Simulation summary

PET-MAD-S 1.6 (machine-learned potential) run on GaPd2Pt3 in C2/m finished: compression modulus = 189 GPa
HSE06 run on Nb2Ru6B in Fm-3m, (111) surface, 18.2 Å film (remark: doubtful: it includes the strain energy of another functional's geometry) finished: surface energy per unit area = 3.0 J m⁻²
r²SCAN run on ZnCu2GeTe4 in I-4, Co at the Cu position (CoCu) (site 2 of 2), substitution level 1/10 (remark: doubtful: the moment doesn't fit the electron count, so bands are partly filled on this k-mesh) finished: net spin magnetization integrated over the cell = 2.368 Bohr magnetons, largest atomic spin magnetic moment = 2.131 Bohr magnetons
PET-OMat-S (machine-learned potential) run on SnAu4Y in P4/mmm finished: compression modulus = 88 GPa
HSE06 run on GaIn4Te5 (0 1 0) in Immm, film thickness 6.1 Å finished: computed E_g = 0.0 eV
r2SCAN+D4 run on Cd8SeTe7 in P3m1, P at the Te position (PTe) (site 1 of 7), substitution level 1/21 finished: substitution energy = 1.7 eV
r²SCAN run on Bi2CdK4 in R-3m finished: a = 6.147 Å, c lattice constant = 30.23 Å
mTASK run on silicon in C2/m finished: computed direct band gap = 1.357 eV; vs experiment: Si (diamond, Fd-3m): smallest direct gap 3.4 eV (approximate)
PET-OMat-S (machine-learned potential) run on TaSb in P213 finished: modulus of rigidity (Hill average) = 50.74 GPa, E_VRH = 135.6 GPa, c11 = 196.0 GPa, c12 = 109.4 GPa, c44 = 56.42 GPa, polycrystalline Poisson's ratio ν (Hill average) = 0.337
r²SCAN run on Co9B2Si4 in I-42m, neutral vacancy on the Si sublattice (VSi), 30-atom simulation cell finished: mean outward relaxation of the nearest neighbours around the defect = -0.056 Å, greatest distance moved by any host atom = 0.398 Å
rMS-RPBEl run on Nb2AsP in Imm2 finished: density of electronic states g(E) within roughly 0.4 eV on either side of the Fermi level = 0.253 states/eV per atom
LDA run on Al3In2PAs4 in I-4m2, neutral vacancy on the Al sublattice (VAl) (next to 2 As and 2 P), 30-atom host supercell, chemical potentials taken from the elemental phases (remark: doubtful: it includes the strain energy of another functional's geometry) finished: formation energy = 4.6 eV
PBEsol run on TiMo2Al2 in P4/mbm, neutral Al vacancy, 30-atom cell finished: density of electronic states g(E) within roughly 0.4 eV on either side of the Fermi level = 0.500 states/eV per atom
MEAM (force field) run on Ni3Co8Fe in P-31m (remark: without LO-TO splitting) finished: highest optical phonon frequency at Γ = 309 cm^-1
r2SCAN+D3(BJ) run on PtS2 in P63mc, sheet, 4 layers (remark: doubtful) finished: ionization energy = 6.1 eV
HISS run on Cu2Pt3Mo (1 1 0) in P4/mmm, film thickness 11.7 Å (remark: doubtful: it includes the strain energy of another functional's geometry) finished: surface energy per unit area = 2.3 J m⁻²